Calculated properties

Task: estimate the PBEsol+DMFT result for L12 GeNi3.
Answer: largest lasting magnetic moment of any d shell in the paramagnetic regime 0.085 μB and largest instantaneous d-shell moment m_inst 1.004 μB

Task: estimate the HSE06 result for KSe2Tl (I4/mcm).
Answer: VRH shear modulus G 10.92 GPa, Hill-averaged Young's modulus 27.64 GPa, elastic constant C11 33.54 GPa, elastic constant C12 11.19 GPa, elastic constant C13 6.05 GPa and elastic constant C33 68.22 GPa

Task: estimate the SevenNet-0 (machine-learned potential) result for AuNiPd2(11-20) surface (R-3m) (t_film = 6.9 Å).
Answer: specific surface energy 1.34 J/m²

Q: What does HSE06 give for AsC2PTiV3 (Cm)?
A: The calculated electronic band gap is 0.00 eV.

Q: What does HSE06 give for AsGa6P5 (C2)?
A: The VRH shear modulus G is 55.34 GPa, the Hill-averaged Young's modulus is 136.4 GPa, the Poisson's ratio (Voigt–Reuss–Hill average) is 0.232, the empirical Vickers hardness estimate is 8.357 GPa, the longitudinal sound velocity vl (polycrystalline) is 6.067 km/s and the transverse wave speed cT in a polycrystalline solid is 3.583 km/s.

Q: What does PBEsol give for V_Pb^0 (site 1 of 4) in Pb4S6SeSn3 (Cm) (cell size N_atoms = 42)?
A: The calculated energy gap between occupied and unoccupied states is 0.000 eV.

Task: estimate the PBEsol result for Sn4Te3Se (Pm-3m) (remark: doubtful: the cell and its end members may not have kept one structure).
Answer: formation energy referenced to the Fm-3m phases of SnTe and SnSe 22.93 meV atom⁻¹

Task: estimate the SevenNet-0 (machine-learned potential) result for Cu2Hf2Pd(100) surface (P4/mbm) (t_film = 10.2 Å).
Answer: specific surface energy 1.74 J/m²

Task: estimate the PBEsol result for Mg5Pd (P31m).
Answer: electronic density of states near the Fermi level (within about 0.4 eV) 0.383 states/eV per atom

Q: What does PBEsol give for Ga2PoSe4 (I4/m)?
A: The hole effective mass (harmonic mean over directions) is 0.678 m_0, the VRH shear modulus G is 20.40 GPa, the Hill-averaged Young's modulus is 46.96 GPa, the elastic constant C11 is 49.76 GPa and the elastic constant C12 is -4.53 GPa.

Q: What does PBEsol give for Br_Se (site 3 of 3) in BSc6Se5 (C2/m) (substituted fraction x = 1/15)?
A: The electronic density of states near the Fermi level (within about 0.4 eV) is 0.440 states/eV per atom.

Task: estimate the PET-MAD-S 1.6 (machine-learned potential) result for Sb_Se in Hg2SeTe (P-4m2) (substituted fraction x = 1/8).
Answer: substitutional energy 1.04 eV

Task: estimate the HSE06 result for Ge2NbRu3(110) surface (P4/mmm) (t_film = 10.6 Å) (remark: doubtful: it includes the strain energy of another functional's geometry).
Answer: specific surface energy 1.67 J/m²

Task: estimate the r2SCAN result for NbSb4V(010) surface (Cm) (t_film = 7.2 Å).
Answer: calculated electronic band gap 0.00 eV

Task: estimate the r2SCAN result for B substituting for C in Si5C (P-4m2) (1 in 8).
Answer: lattice constant a 3.586 Å, cell length c 15.40 Å, mean dopant-site bond length (CN = 4) 2.081 Å and ΔV/V (per-atom volumes) 0.639 %

Task: estimate the LDA result for F6MgNaRb2 (I4/mmm).
Answer: electronic density of states near the Fermi level (within about 0.4 eV) 1.376 states/eV per atom